Simulation summary

Formula & Symmetry & Case & Method & Remark & Result \\
\hline
laffittite (AgHgAsS3) & - & 300 K & r²SCAN & - & a-axis κph within one 100 nm crystallite 0.35 W/(m·K); intragrain lattice thermal conductivity along b for a grain size of 100 nm 0.34 W/(m·K); lattice thermal conductivity along the c axis within a single 100 nm grain 0.32 W/(m·K) \\
half-Heusler TiPtGe & F-43m & positive charge carriers (holes) & r2SCAN + SOC & The undoped crystal's own electrons and holes change the coefficient by 10 μV/K or more up to 10¹⁹ per cm³ at 900 K, and the second set's often at heavier doping and lower temperature too. Those values hang on the gap, and on giving electrons and holes the same relaxation time & maximum power factor divided by relaxation time at room temperature 10 ×10¹⁰ W/(m K² s); maximum power factor divided by relaxation time at 600 K 29 ×10¹⁰ W/(m K² s); maximum power factor divided by relaxation time at 900 K 54 ×10¹⁰ W/(m K² s) \\
SrCuScSe2S & Cmcm & holes & r2SCAN + SOC & The undoped crystal's own electrons and holes change the coefficient by 10 μV/K or more up to 10¹⁸ per cm³ at 900 K, and the second set's often at heavier doping and lower temperature too. Those values hang on the gap, and on giving electrons and holes the same relaxation time. r2SCAN usually makes a gap too narrow. HSE06 gives these bands a gap of 1.57 eV & maximum PF/τ at room temperature with a Seebeck coefficient of at least 100 μV/K in magnitude 3.8 ×10¹⁰ W/(m K² s); maximum PF/τ at 600 K with a Seebeck coefficient of at least 100 μV/K in magnitude 19 ×10¹⁰ W/(m K² s) \\
orthorhombic yttrium tungstate & Pbcn & - & r²SCAN & - & highest lattice vibrational frequency 1019 cm-1; average phonon frequency ⟨ω⟩ 366 cm-1; TD derived from the average phonon frequency 702 K; maximum phonon gap 466 cm-1; energy of zero-point lattice vibrations 68.0 meV atom⁻¹; cv at 298 K 0.347 J/g·K \\